MS1 predicts that the (100) facet of tetragonal SrScSn intermetallic (P4/nmm) (9.5 Å thick film) has an ionisation energy of 2.9 eV.

rev-vdW-DF2 gives monoclinic W$_3$SeS$_5$ (Cm) a formation enthalpy of -0.9 eV/atom.

r²SCAN gives cubic Ni$_3$PdCu$_2$Sn$_2$ intermetallic (Pn$\bar{3}$m) (remark: doubtful: the cell and its end members may not have kept one structure) a Ni$_2$CuSn–Pd$_2$CuSn mixing energy (Fm$\bar{3}$m endmembers as reference) of 36.94 meV per atom.

r²SCAN gives Ag$_\text{Ru}$ in tetragonal Ti$_3$MoRu$_2$ intermetallic (P4/mmm) (substitution level 1/8) an a of 3.097 Å, a length of lattice vector c of 9.397 Å, an avg. dopant–NN distance (8 neighbors) of 2.747 Å and a relative change in mean atomic volume of 1.268 %.

GGA-PBEsol predicts that the (100) surface of Y5PtS4 (I4/mmm) (3.9 Å film) has a density of states within about 0.2 eV of the Fermi energy of 1.382 states/eV per atom.

r²SCAN predicts that neutral V$_\text{Hg}$ (site 1 of 2) in trigonal cadmium mercury zinc selenide CdHgZnSe$_3$ (P3m1) (supercell size: 36 atoms, reference: pure elements) has a formation energy of 2.2 eV.

r²SCAN gives the (100) tetragonal BeTl$_2$SiTe$_4$ surface (I$\bar{4}$2m) (4.2 Å thick film) an E$_{vac}$ − E$_{CBM}$ of 4.6 eV.

HSE predicts that Cd$_\text{La}$ in T′-La$_2$CuO$_4$ (substitution level 1/10) (remark: doubtful: it includes the strain energy of another functional's geometry) has a substitution energy E$_{sub}$ of 8.7 eV.

PET-OMat-S (machine-learned potential) gives Se$_\text{P}$ in orthorhombic CuPS (Pnma) (substitution level 1/8) a substitution energy E$_{sub}$ of 1.1 eV.

r²SCAN gives neutral V$_\text{C}$ in tetragonal lanthanum ruthenium zinc carbide LaRu$_2$Zn$_2$C (P4/mmm) (supercell size: 24 atoms, reference: pure elements) a formation energy of 1.8 eV.

r²SCAN gives the (100) surface of Ti2RuCoSi2 (Pmn21) (5.7 Å film) a surface energy σ of 2.5 J/m^2.

MS0 predicts that the (10$\bar{1}$0) facet of trigonal NiCuAl$_4$ intermetallic (P$\bar{3}$m1) (7.3 Å thick film) has an electron work function of 4.2 eV.

r²SCANh predicts that Si substituting for Sb in Rb2SnSb2 (C2/c) (1 in 12) has a computed maximum bandgap in the neighbourhood of the Fermi energy of 1.140 eV, a computed E$_{LUMO}$ − E$_{HOMO}$ of 1.140 eV, a net μ$_{spin}$ per cell of 1 μB and a largest local spin magnetic moment μ$_{spin}$ of 0.371 μB.

PET-OMat-S (machine-learned potential) gives monoclinic CaLi$_4$AsP (P2/m) an aggregate shear-wave velocity V$_S$ of 3.852 km s⁻¹ and a θ$_D$ from elastic constants of 487.8 K.

DFT-LDA gives the (001) orthorhombic tantalum aluminum boride TaAlB surface (Cmcm) (7.7 Å thick film) a density of states within about 0.2 eV of the Fermi energy of 0.399 states/eV per atom.

GGA-PBEsol predicts that the (11$\bar{2}$0) rhombohedral platinum nickel germanide Pt$_2$NiGe$_4$ surface (R$\bar{3}$m) (7.8 Å thick film) has a density of states within about 0.2 eV of the Fermi energy of 0.485 states/eV per atom.

SevenNet-0 (machine-learned potential) gives rhombohedral ordered SrMg$_{0.5}$Zn$_{0.5}$ (R3m) a shear modulus (VRH average) of 9.00 GPa, a Young's modulus (Voigt–Reuss–Hill average) of 24.03 GPa, a C11 of 46.22 GPa, a C12 of 25.19 GPa, a C13 of 16.82 GPa and a C33 of 24.50 GPa.

BEEF-vdW predicts that Bi substituting for Al (6-fold site) in delta-Al3Ni2 (P-3m1) (1 in 18) has a density of states within about 0.4 eV of the Fermi energy of 0.287 states/eV per atom.

MS0 gives a 2D slab of InSb$_2$Te$_4$ an electron work function of 4.6 eV.

GGA-PBEsol gives a film with its surfaces parallel to the (10$\bar{1}$0) planes of BaCa$_3$Pd intermetallic (slab thickness of about 14 Å, indexed in the ordered cell, Ba atoms nearest the surface replaced with Sr) an average nearest-neighbor distance of 3.062 Å, a thickness t measured between outermost atomic centres of 11.61 Å and a distance from a substituted site to the nearest host atom in the film of 3.983 Å.

HSE gives neutral V$_\text{H}$ (10-fold site) in a sheet of LuH$_2$Br (simulation box of 32 atoms) a computed maximum bandgap in the neighbourhood of the Fermi energy of 1.808 eV and a computed E$_{LUMO}$ − E$_{HOMO}$ of 0.000 eV.

GGA-PBEsol predicts that KH2MnPO5 (Pmn21) (remark: not the ground state) has a magnetic moment per atom of 0.5 μB/atom.

r²SCAN gives the (100) surface of Pb5SSe2Te2 (Immm) (8.8 Å film) an ionisation energy of 4.6 eV.

HSE predicts that neutral Nb$_\text{Ga}$ in rhombohedral niobium gallium carbide Nb$_2$GaC (R$\bar{3}$m) (supercell size: 28 atoms, reference: pure elements) (remark: doubtful: it includes the strain energy of another functional's geometry) has a formation energy of -0.1 eV.

GGA-PBEsol predicts that Cu3Al (Pmmn) has a density of states within about 0.4 eV of the Fermi energy of 0.306 states/eV per atom.

HISS gives a film with its surfaces parallel to the (110) planes of indium telluride In$_2$Te (thickness of about 12 Å, with substitution of the outermost In by Tl) (remark: doubtful: this k-mesh is coarse for a metal) an electron work function of 4.5 eV.

MS2 gives orthorhombic vanadium molybdenum germanide V$_3$MoGe$_8$ (Immm) (remark: doubtful: it includes the strain energy of another functional's geometry) a formation enthalpy of -0.3 eV/atom.

PBEsol+SOC predicts that Cd$_\text{In}$ (site 2 of 2) in rhombohedral sodium scandium indium chloride NaScIn$_2$Cl$_6$ (R3) (substitution level 1/8) has a net μ$_{spin}$ per cell of 0.997 μB, a largest local spin magnetic moment μ$_{spin}$ of 0.344 μB and a largest absolute orbital contribution to an atom's magnetic moment of 0.000 μB.

BEEF-vdW gives neutral V$_\text{Ga}$ (next to 4 Ga, 2 Hf and 6 Ti) in orthorhombic HfTi$_5$Ga$_6$ intermetallic (Immm) (simulation box of 36 atoms) a density of states within about 0.4 eV of the Fermi energy of 0.776 states/eV per atom.

HSE predicts that Pb$_\text{Sr}$ (site 2 of 2) in orthorhombic barium strontium oxide Ba$_3$Sr$_4$O$_7$ (Immm) (substitution level 1/8) has an a of 3.771 Å, a unit cell dimension b of 5.319 Å, a length of lattice vector c of 26.57 Å, an avg. dopant–NN distance (6 neighbors) of 2.739 Å and a relative change in mean atomic volume of 0.751 %.

GGA-PBEsol predicts that orthorhombic Ti$_6$Mo$_2$AlCo$_3$ intermetallic (Cmmm) has a formation enthalpy of -0.3 eV/atom.

GGA-PBEsol gives Bi$_\text{W}$ in monoclinic strontium tungsten oxide SrWO$_4$ (C2/c) (substitution level 1/4) (remark: doubtful: it relaxed to a cell whose proportions differ from the given one's by over 8%) a net μ$_{spin}$ per cell of 1 μB and a largest local spin magnetic moment μ$_{spin}$ of 0.142 μB.